Simulation summary

We ran RPBE//rev-vdW-DF2 on CH3N(ads) → CH3(ads) + N(ads) on Al-terminated Al3Ti(110) (remark: not checked against measurements) and found that its ΔEr (each adsorbed species calculated separately) is 0.06 eV.
When an ordered alloy with Ga substituting for 1 of 16 Si atoms in Si in Fd-3m (cell formula Si15Ga, SG F-43m, charge 0, shear plane (111), shear direction [11-2], other σij = 0) is calculated with RPBE, the shear stress (true) at 21% applied shear strain is 6.57 GPa, the shear stress (true) at 24.5% applied shear strain is 6.85 GPa, the shear stress (true) at 28% applied shear strain is 7.02 GPa, the shear stress (true) at 31.5% applied shear strain is 7.03 GPa and the shear stress (true) at 35% applied shear strain is 6.84 GPa.
When a vacancy on In's site in ZnInGaO4 in R3m (ordered model, charge -3, no free-carrier scattering, 1e20 defects/cm³, averaged over directions) is calculated with HSE06 (partly with r²SCAN force constants) + T-matrix and Boltzmann transport (remark: the same calculation in r2SCAN missed its lab check on dopants that give free carriers; the defect's scattering is probably a little low; the real, disordered material conducts heat much less well; probably a little high, from the phonon mesh; a lower structure may have been missed; this charge state may not be the stable one), the decrease in the lattice contribution to the thermal conductivity at 300 K is 32 % and the added lattice thermal resistivity Δ(1/κL) at 300 K is 19 m K/kW.
When CF3C2H4SH adsorbed on bare TiN(100) (1.16 nm² cell, gas at 10 Pa) is calculated with transition-state theory on rev-vdW-DF2//r²SCAN+rVV10 (remark: not checked against measurements), the log10(equilibrium coverage) of the molecularly adsorbed species at 250 °C, as a fraction of sites and with reactions neglected is -6.5.
When a full inhibitor layer of diethyl sulfide (bound by Et2S → C2H5S* + C2H5*) on bare Mo(110) (1.54 nm² cell, 2.6 molecules per nm²) is calculated with r²SCAN+rVV10, the average S-Mo distance in the surface bonds is 2.44 Å, the mean Q_Bader of a molecule's largest adsorbed fragment is -0.67 e and the change in surface dipole moment per simulation cell from the uninhibited surface (positive when its positive end faces outward) is 1.77 e Å.
When polar Pca2₁ Hf0.5Zr0.5O2 containing Sc on 6.25% of cation sites together with compensating O-site vacancies on 1.56% of O sites ((001) film, 0% biaxial strain, Hf15Zr15Sc2O63 SQS cell, homogeneous polarization switching via the tetragonal phase) is calculated with HSE06 on r²SCAN+rVV10 geometries (remark: not checked against measurements), the transition-state energy for polarization switching, relative to the initial polar state is 47.3 meV per formula unit.
We ran RPBE//r²SCAN+rVV10 on the reaction Sb (adatom) + As (top layer) → Sb (top layer) + As (adatom) (an adatom's exchange into the top layer) on clean AlAs(110) surface (periodic surface cell, 1.36 nm²) (remark: not checked against measurements) and found that its reaction energy (ΔE_rxn) is 0.54 eV.
We ran RPBE on Ag in Fm-3m (fully relaxed (110)[1-10] shear deformation) (remark: so low a stress is rough, and there may be a later peak) and found that its shear stress (true) at 1.4% applied shear strain is 0.17 GPa, its shear stress (true) at 3.5% applied shear strain is 0.42 GPa, its shear stress (true) at 7% applied shear strain is 0.78 GPa, its shear stress (true) at 10.5% applied shear strain is 1.04 GPa, its shear stress (true) at 12.2% applied shear strain is 1.11 GPa and its shear stress (true) at 14% applied shear strain is 1.13 GPa.
When an H on metal at an O vacancy holding one H (charge -1; with two electrons trapped on metals) in amorphous In-Ga-Zn oxide (In:Ga:Zn = 1:2:1) is calculated with HSE06 on r²SCAN geometries (remark: such values missed their lab check, which had only other elements; a learned potential made the glass; some sites may ionize in a larger cell; some sites aren't minima in HSE06; some sites include a lasting rearrangement of the glass; most sites are probably less stable than at charge +1), the site-averaged ²H NMR quadrupolar coupling magnitude C_Q (12 sites) is 0.071 MHz, the smallest absolute ²H quadrupole coupling constant C_Q among 12 sites is 0.030 MHz, the ²H C_Q magnitude (max. of 12 sites) is 0.092 MHz and the 1σ dispersion in the magnitude of C_Q (e²qQ/h) for ²H over 12 sites is 0.018 MHz.
When H2S precursor or reactant on an unpassivated monoclinic ZrO2(001) surface (associative (non-dissociative) adsorption at 0.93 nm⁻²) is calculated with ωB97M-V//r²SCAN+rVV10 (remark: not checked against measurements; the surface is metastable, as it has a lower form; at best metastable, as a reacted form is lower in r2SCAN+rVV10), the adsorption energy (negative if bound) is -0.94 eV.
We ran rev-vdW-DF2//r²SCAN+rVV10 on AlMe2(OiPr) adsorbed on hydroxylated monoclinic HfO2(-111), with 2.3 terminal OH, 2.3 bridging OH and 2.3 H2O per nm² (associative (non-dissociative) adsorption at 0.76 nm⁻²) (remark: not checked against measurements; counts from the monomer, though the vapour can be largely dimers) and found that its adsorption energy (negative if bound) is -1.88 eV.
When the gas-phase reaction W(OH)6 → W(OH)5 + OH is calculated with r²SCAN-D4//PBE0-D3(BJ) (remark: not checked against measurements), the BDE_298 is 342.6 kJ/mol.